* O at the Σ13 (510)[001] symmetric tilt grain boundary in bcc Mo, most stable site, one solute atom per 0.76 nm²: r2SCAN meta-GGA r_min(O–Mo) measured from the solute 1.98 Å, Bader charge on the O solute atom -1.22 e, V_Voronoi of the O solute 12.7 Å³